DFT results

We ran PET-OMat-S (machine-learned potential) on Cu2HgZrSe2Te2 (space group Fmm2) (remark: without LO-TO splitting) and found that its highest Γ-point phonon frequency is 247 cm-1.
When FePdCu2 (space group P4mm) (under uniaxial strain of -2% in the [100] direction) is calculated with GGA-PBEsol (remark: without LO-TO splitting), the highest Γ-point phonon frequency is 269 cm-1.